DFT results

r2SCAN run on cubic SrNbO₃ finished: polarization contrast in reflectance at 633 nm = 0 points, avg. imaginary dielectric constant from band-to-band transitions (800–2500 nm) = 0.2, average 700–1350 nm optical absorption per particle volume for a small spherical nanoparticle in water = 50.2 μm² per μm³, average 400–700 nm optical absorption per particle volume for a small spherical nanoparticle in water = 15.7 μm² per μm³
r2SCAN run on BaCaAg (P2₁/c, monoclinic) finished: polarization contrast in reflectance at 633 nm = 10 points, avg. imaginary dielectric constant from band-to-band transitions (800–2500 nm) = 33.3, average 700–1350 nm optical absorption per particle volume for a small spherical nanoparticle in water = 6.5 μm² per μm³, average 400–700 nm optical absorption per particle volume for a small spherical nanoparticle in water = 54.2 μm² per μm³
r2SCAN run on 3R-TaS₂ finished: polarization contrast in reflectance at 633 nm = 7 points
PBEsol run on YCo₂Ge₂ (I4/mmm, tetragonal), wavelength: 633, thickness: 10 finished: polarization contrast in reflectance at 633 nm = 21 points, average 400–700 nm optical absorption per particle volume for a small spherical nanoparticle in water = 16.6 μm² per μm³, average 700–1350 nm optical absorption per particle volume for a small spherical nanoparticle in water = 7.7 μm² per μm³, avg. imaginary dielectric constant from band-to-band transitions (800–2500 nm) = 30.6